Calculated properties

According to optB88-vdW//rev-vdW-DF2, the reaction Ta(Cp)* + H* → Ta* + CpH* on N-terminated ε-TaN(10-11) (remark: the same calculation in rev-vdW-DF2 missed its lab check; only an estimate, as no saddle converged) has an energy barrier measured from the isolated adsorbed reactants of 4.13 eV.

At the rev-vdW-DF2 level, the reaction H2* + Cl* → HCl* + H* on Al-terminated Al3Ti(110) precovered with 11.4 Cl per nm² (surface cell area 1.4 nm²) (remark: this method missed its lab check on clean surfaces' barriers; the surface itself rearranges; an adsorbed state may be short-lived; the layer rearranges into a lower form than its reference; the layer has a lower arrangement that the search missed; the barrier may be far too high, as the path may not begin at the reactant's lowest pose; the layer rearranges into a higher form than its reference, and a lower one may exist; may include a further rebuilding of the surface; a lower path, on which other bonds change too, may exist; a lower path may have been missed) shows an energy barrier measured from the isolated adsorbed reactants of 2.57 eV.

According to RPBE//rev-vdW-DF2, the reaction Al(C2H5)3Cl* + ZrCpCl2* → Zr(C2H5)CpCl2* + Al(C2H5)2Cl* on Al-terminated D023-ZrAl3(110) (remark: further bonds break past the saddle) has an energy barrier measured from the isolated adsorbed reactants of 1.89 eV.

According to r²SCAN+rVV10//rev-vdW-DF2, the reaction H2O* + F* → HF* + OH* on Ir(100) (remark: the same calculation in rev-vdW-DF2 missed its lab check; a lower minimum lies just before the saddle; the top lies below the separated reactants or products) has an energy barrier measured from the isolated adsorbed reactants of -0.12 eV.

According to rev-vdW-DF2, the reaction Ru(C6H6)(chd)* + O* → Ru(C6H6)* + cyclo[CH(O)CH2CH2CHCHCH]* on Ru(10-11) (chd: 1,3-cyclohexadiene) (remark: this method missed its lab check; the path may rise further; only an estimate, as no saddle converged) has an energy barrier measured from the isolated adsorbed reactants of 1.54 eV.

At the rev-vdW-DF2 level, the reaction HF* + O* → OH* + F* on Rh(100) (remark: this method missed its lab check; a lower minimum lies just before the saddle; the saddle is mainly another motion than the bond's breaking; the top lies below the separated reactants or products) shows an energy barrier measured from the isolated adsorbed reactants of -0.04 eV.

According to r²SCAN+rVV10//rev-vdW-DF2, the surface reaction Si3H8(ads) + I(ads) → SiH3SiH2SiH2(ads) + HI(ads) on Si-terminated hexagonal MoSi2(10-11) (remark: the same calculation in rev-vdW-DF2 missed its lab check; the surface itself rearranges; the barrier may be too low, as DFT didn't follow the whole path) has an energy barrier measured from the isolated adsorbed reactants of 1.30 eV.

At the r²SCAN+rVV10//rev-vdW-DF2 level, the elementary step MoF5* + SiCl3* → MoF4* + SiCl3F* on Si-terminated Mo5Si3(110) (remark: the same calculation in rev-vdW-DF2 missed its lab check; a much lower path may exist; further bonds break past the saddle) shows an energy barrier measured from the isolated adsorbed reactants of 1.63 eV.

According to rev-vdW-DF2, the reaction Ni(CH2CHCH2)(Cp)* + H* → Ni(Cp)* + CH3CHCH2* on Si-terminated NiSi2(111) precovered with 5.2 H per nm² (surface cell area 1.15 nm²) (remark: this method missed its lab check on clean surfaces' barriers; the barrier may be too high, as the path starts above the reactants' lowest state; a lower path, on which other bonds change too, may exist; the path may rise further; only an estimate, as no saddle converged) has an energy barrier measured from the isolated adsorbed reactants of 1.82 eV.

According to rev-vdW-DF2, the elementary step AlH(CH3)2Cl* + NiCl* → AlH(CH3)Cl* + Ni(CH3)Cl* on Al-terminated NiAl(100) (remark: this method missed its lab check; a bond is so stretched that an adsorbate may be little more than its pieces) has an energy barrier measured from the isolated adsorbed reactants of 0.53 eV.

At the RPBE//rev-vdW-DF2 level, the surface step MoBr4* + Si* → MoBr3* + SiBr* on the Si-terminated Mo3Si(110) surface carrying 8.9 preadsorbed Si per nm² (surface cell area 1.35 nm²) (remark: an adsorbed state may be short-lived; only an estimate, as no saddle converged) shows an energy barrier measured from the isolated adsorbed reactants of 0.79 eV.

At the RPBE//rev-vdW-DF2 level, acac* + H2O2* → Hacac* + OOH* on Co(0001) (Hacac: acetylacetone (enol), acac: acetylacetonate) (remark: only an estimate, as no saddle converged; a reactant or product has no intact minimum; further bonds break past the saddle) shows an energy barrier measured from the isolated adsorbed reactants of 1.16 eV.

At the r²SCAN+rVV10//rev-vdW-DF2 level, the reaction H2* + Cl* → HCl* + H* on Si-terminated IrSi(011) (axes b < a < c) precovered with 8.9 Cl per nm² (1.57 nm² cell) (remark: the same calculation in rev-vdW-DF2 missed its lab check on clean surfaces' barriers) shows an energy barrier measured from the isolated adsorbed reactants of 0.66 eV and an E_a of the reverse step, with the products adsorbed apart as the reference of 1.03 eV.

At the optB88-vdW//rev-vdW-DF2 level, the reaction Ru(acac)2(CO)2* + H* → Ru(acac)(CO)2* + Hacac* on Al-terminated RuAl(100) precovered with 11.2 H per nm² (1.61 nm² cell, Hacac: acetylacetone (enol), acac: acetylacetonate) (remark: the same calculation in rev-vdW-DF2 missed its lab check on clean surfaces' barriers; the barrier may be too low, as DFT didn't follow the whole path; DFT didn't follow the whole path) shows an energy barrier measured from the isolated adsorbed reactants of 2.36 eV.

According to r²SCAN+rVV10//rev-vdW-DF2, the reaction Cu(P(CH3)3)(Cp)* + H* → Cu(P(CH3)3)* + CpH* on Al/Cu-terminated η2-CuAl(001) (axes b < c < a) (remark: the same calculation in rev-vdW-DF2 missed its lab check; the saddle is only one stage's, and another may be higher; DFT didn't follow the whole path) has an energy barrier measured from the isolated adsorbed reactants of 0.71 eV.

At the r²SCAN+rVV10//rev-vdW-DF2 level, the reaction MoOCl4* + H* → MoOCl3* + HCl* on Mo(321) precovered with 10.8 H per nm² (1.11 nm² cell) (remark: the same calculation in rev-vdW-DF2 missed its lab check on clean surfaces' barriers; it may split as it lands; close to its periodic image, so may depend on the cell's size; the path's real top is probably higher; only an estimate, as no saddle converged; further bonds break past the saddle) shows an energy barrier measured from the isolated adsorbed reactants of 1.01 eV.

According to optB88-vdW//rev-vdW-DF2, the step in which adsorbed Ti(CH3)Cl3 and adsorbed H react to give adsorbed TiCl3 and adsorbed CH4 on Si/Ti-terminated Ti5Si3(0001) (remark: the same calculation in rev-vdW-DF2 missed its lab check; the program warned about an electronic state; a much lower path may exist) has an energy barrier measured from the isolated adsorbed reactants of 1.95 eV.

According to optB88-vdW//rev-vdW-DF2, the reaction Ti(CH3)Cl3(a) + H(a) → TiCl3(a) + CH4(a) on Si-terminated (111) C54-TiSi2 precovered to 17.6 H per nm² (surface cell area 1.36 nm²) (remark: the same calculation in rev-vdW-DF2 missed its lab check on clean surfaces' barriers; the surface itself rearranges; the layer rearranges into a higher form than its reference, and a lower one may exist; it may split as it lands; the layer has a lower arrangement that the search missed; the barrier may be far too high, as the path may not begin at the reactant's lowest pose; the search may have missed a lower arrangement of the layer; may include a further rebuilding of the surface) has an energy barrier measured from the isolated adsorbed reactants of 1.43 eV.

According to RPBE//rev-vdW-DF2, the reaction H2* + I* → HI* + H* on Hf/N-terminated HfN(100) (remark: freeing the products takes more than this barrier; the path's real top is probably higher; only an estimate, as no saddle converged; a reactant or product has no intact minimum) has an energy barrier measured from the isolated adsorbed reactants of 1.94 eV.